Computed values

* trigonal In$_{4}$GaAlN$_{6}$ (#156), +2% axial strain along [11$\bar{2}$0] at fixed cross-section: HSE06@PBE theoretical band gap 1.26 eV
* cubic CuHg$_{3}$ (#225): LAK theoretical band gap 0.00 eV